Simulation summary

Calculations on a complex of a Ca atom occupying an Al lattice site and an O-site vacancy in corundum (Al2O3) (0 charge state, S = 1/2, symmetry close to C1) with DD-PBE0 on HSE06 geometries yield a total spin population on the Al atoms of 0.53 electrons, a total spin population on the Ca atoms of 0.18 electrons and a total spin population on the O atoms of 0.29 electrons.